Simulation summary

With HSE06, we obtain for a (100) slab of In₅N₂PAs₂ [Imm2] (film thickness 5.9 Å) an ionisation energy of 5.32 eV.
Calculations on Ag substituting for Cu (AgCu) in Ca₂AuCu [P4/mmm] (sublattice concentration 1/8) with TM yield a density of states within about 0.4 eV of the Fermi energy of 0.644 states/eV per atom.
Calculations on a (101̄1) slab of Co₂Cu₂Al [R3̄m] (film thickness 6.6 Å) with HSE06 (remark: doubtful) yield an electron work function of 4.15 eV.
Calculations on a (001) slab of In₂SnO₅ [Cmcm] (film thickness 5.2 Å) with r²SCAN+rVV10 yield an electron affinity of 4.45 eV.
Calculations on a neutral Pb-on-Cd antisite (next to 6 Te) in Pb6Cd2SeTe7 [Pm] (32-atom cell, from the pure elements) with r²SCAN+rVV10 yield a defect formation enthalpy ΔH_f of -0.13 eV.
Calculations on Br substituting for Te (site 3 of 3) in Sc5GeTe5 [P-1] (1 in 15) with r²SCAN yield a substitution energy of -0.16 eV.
Calculations on CsO₃ [P2₁/c] with PBEsol yield a V/N of 20.0 Å³/atom.
With HSE06, we obtain for a (100) slab of SrCoRuGe₂ [I4̄m2] (film thickness 4.1 Å) a computed energy band gap of 0.00 eV.
With PBEsol, we obtain for Sr substituting for Ba (SrBa) in Ba₄O₃ [P4̄3m] (sublattice concentration 1/16) a substitution energy of -0.07 eV.
With r²SCAN+D3(BJ), we obtain for As₃Se₂ [R3̄m] a density of states within about 0.4 eV of the Fermi energy of 0.402 states/eV per atom.
With r²SCAN+SOC, we obtain for Ti₃CuPt₂ [P4/mmm] a density of states within about 0.4 eV of the Fermi energy of 1.073 states/eV per atom.
With SG4, we obtain for a (101̄1) slab of Ni₂AuSn₂Sb₂ [R3̄m] (film thickness 3.7 Å) (remark: doubtful) an electron work function of 4.35 eV.
With HSE06, we obtain for a (111) film of Fr2PtI6 (about 13 Å thick (on the ordered crystal's own axes), with Cs for the outermost Fr) an electron affinity of 4.47 eV.
Calculations on a (110)-oriented film of NbNi₂Sn (~11 Å thick) with PBEsol yield a computed energy band gap of 0.00 eV.
With PBEsol, we obtain for Cu₂HfAs₂ [P3̄m1] a computed energy band gap of 0.00 eV.
Calculations on TaSnS₄ [C2/m] with r²SCAN+D3(BJ) yield a computed energy band gap of 0.00 eV.